Computed values

a (11-20)-oriented Ta3C2 surface (#166) (9.4 Å thick) was studied in PBEsol, where its γ_surf equals 3.77 J/m².
Within r2SCAN+rVV10, a (110)-oriented PbSnSTe surface (#11) (11.0 Å thick) is found to have an E_vac − E_VBM of 4.58 eV.
Within r2SCAN, a neutral O_{i} center in Cd6Se5Te (#25) (24-atom supercell, referenced to the pure elements) is found to have a defect formation energy of 0.04 eV.
Within HSE06, Cu2Sb2O2SSe (P4mm) is found to have a cell length a of 3.784 Å, a unit-cell parameter c of 8.762 Å, a ρ_calc of 6.799 g/cc, an average nearest-neighbor distance of 2.322 Å and an avg. distance from Sb to its 4 NNs of 2.247 Å.
a (100)-oriented vanadium(IV) oxide surface (#2) (4.6 Å thick) was studied in PBEsol, where its largest single-site spin moment (m_max) equals 0.820 μB.
Within mBEEF, a (100)-oriented film of Ca4Sb2N (with a thickness of about 10 Å, orientation given in the ordered crystal's own axes) is found to have a mean density of states in a window of roughly ±0.2 eV centred on EF of 0.886 states/eV per atom.
Within HSE06, Hf2WIrO8 (#65) (remark: doubtful: a hybrid seldom loses a moment, so this one has probably kept a false state from its start) is found to have a computed largest gap near EF of 0.912 eV, a computed electronic gap between occupied and empty levels of 0.000 eV and a largest single-site spin moment (m_max) of 0.000 μB.
Within vdW-DF3-opt2, a (100)-oriented BaSnNb2O8 surface (#12) (13.5 Å thick) is found to have an E_vac − E_VBM of 6.17 eV.
Within HSE06, a Re_{Si} center in InSiTe3 (#162) (25% Re doping) is found to have a computed largest gap near EF of 0.234 eV and a computed electronic gap between occupied and empty levels of 0.000 eV.
A Br_{Cl} center in a sheet of CoO8Cl2 (substitution level 1/6) was studied in HSE06, where its computed largest gap near EF equals 4.639 eV, its computed electronic gap between occupied and empty levels equals 4.639 eV, its M_tot per cell equals 9 μB and its largest single-site spin moment (m_max) equals 2.708 μB.
Within r2SCAN+SOC, a F_{O} center (3-fold site) in SrCu2O3 (#65) (5.56% F doping) is found to have a mean density of states in a window of roughly ±0.4 eV centred on EF of 0.307 states/eV per atom.
Within vdW-DF, the (11-20) surface of Hf2NiCu3Al2 (P3m1) (8.3 Å film) is found to have a work function φ of 4.18 eV.
Within PBEsol+SOC, a (111)-oriented Cs2NpBr6 surface (#225) (12.7 Å thick) is found to have a γ_surf of 0.06 J/m².
Within MS2, a vanadium dopant on a tin site in beta-NaFeO2-type magnesium tin nitride (substitution level 1/8) is found to have a M_tot per cell of 0.926 μB and a largest single-site spin moment (m_max) of 0.843 μB.
Pt3Ag2 (I4/mmm) was studied in r2SCAN+D3(BJ)+SOC (remark: doubtful: it includes the strain energy of another functional's geometry), where its heat of formation equals 0.01 eV atom⁻¹.
BaCuN (#2) was studied in HSE06, where its computed largest gap near EF equals 0.674 eV and its computed electronic gap between occupied and empty levels equals 0.674 eV.